Crystal, Space group, Method, Result
triclinic Ag₁₅Cd₈ZnGe₇BSe₃₂, No. 1, DFT-PBEsol, theoretical density 5.79 g cm⁻³; energy relative to competing phases 35 meV per atom; density of states at the Fermi energy 0.01 per eV per atom
tetragonal Sc₂HfTiIr₄, No. 123, DFT (r2SCAN), theoretical density 13.74 g cm⁻³; energy relative to competing phases 32 meV per atom; crystal binding energy relative to isolated atoms 6.99 eV/atom; density of states at the Fermi energy 0.35 per eV per atom
rhombohedral KScHf₃N₅, No. 160, DFT (r2SCAN), theoretical density 8.89 g cm⁻³; energy relative to competing phases 20 meV per atom; crystal binding energy relative to isolated atoms 6.58 eV/atom; density of states at the Fermi energy 0.11 per eV per atom
Ti2Ga5Ge, P42/nnm, DFT (r2SCAN), theoretical density 6.95 g cm⁻³; energy relative to competing phases 33 meV per atom; crystal binding energy relative to isolated atoms 3.78 eV/atom; density of states at the Fermi energy 0.25 per eV per atom